DFT results

crystal & space group & case & theory & smallest-magnitude principal value of the ¹⁴N hyperfine tensor [MHz] & intermediate-magnitude principal value of the ¹⁴N hyperfine tensor [MHz] & principal ¹⁴N hyperfine coupling constant of largest magnitude [MHz] & core-polarization contribution to the ¹⁴N isotropic hyperfine coupling constant [MHz] \\
\hline
wurtzite AlN & P63mc & Mg on Al's site next to a vacancy of N, charge -1, spin 1/2, about Cs symmetry, nucleus: N with 4 Al at 1.88 to 1.90 Å, 1.9 Å from the atom with the most spin, mean of 2 alike & HSE06 & 11.5 & 11.7 & 14.9 & -0.77 \\